Simulation summary

With DFT-PBEsol, we obtain for CdZnSe$_2$ (P3m1, no. 156) (uniaxial ε_[0001] = +1.5%, ε$_⊥$ = 0) a mean distance to the nearest neighbour of 2.507 Å, a shortest distance from Se to its first shell of neighbours of 2.457 Å and a longest distance from Se to its first shell of neighbours of 2.647 Å.

Calculations on Mg$_2$AsCl (R3m, no. 160) (lattice fixed to that of Mg$_2$PCl) with DFT-PBEsol yield a mean distance to the nearest neighbour of 2.491 Å and a mean distance from the As site to its 4 nearest neighbours of 2.458 Å.

With PBE+D3(BJ), we obtain for Mo4S5Se3 (P3m1) (+2% biaxial strain in the (0001) plane, other dimensions held) a mean distance to the nearest neighbour of 2.458 Å, a shortest distance from Mo to its first shell of neighbours of 2.417 Å and a longest distance from Mo to its first shell of neighbours of 2.532 Å.

Calculations on BaNbSb$_2$ (I4/mmm, no. 139) (lattice fixed to that of BaWSb$_2$) with DFT-PBEsol yield a mean distance to the nearest neighbour of 2.991 Å and a mean distance from the Nb site to its 8 nearest neighbours of 2.889 Å.

With DFT-PBEsol, we obtain for Na2La2Ti3O10 (I4/mmm) (+4.5% biaxial strain in the (001) plane, other dimensions held) a mean distance to the nearest neighbour of 2.046 Å, a shortest distance from O to its first shell of neighbours of 1.752 Å and a longest distance from O to its first shell of neighbours of 2.035 Å.

Calculations on TaNbO$_5$ (P2$_1$/m, no. 11) (under +3.38% shear between [010] and [100]) with DFT-PBE yield a mean distance to the nearest neighbour of 1.881 Å, a shortest distance from Ta to its first shell of neighbours of 1.843 Å and a longest distance from Ta to its first shell of neighbours of 2.218 Å.

With DFT-PBEsol, we obtain for MoWO$_6$ (Amm2, no. 38) (+1.6% biaxial strain in (001), no Poisson relaxation) a mean distance to the nearest neighbour of 1.797 Å, a shortest distance from Mo to its first shell of neighbours of 1.739 Å and a longest distance from Mo to its first shell of neighbours of 1.910 Å.

Calculations on NbZrSnO$_6$ (P3m1, no. 156) (lattice fixed to that of NbZrTiO$_6$) with DFT-PBE yield a mean distance to the nearest neighbour of 2.116 Å and a mean distance from the Sn site to its 8 nearest neighbours of 2.201 Å.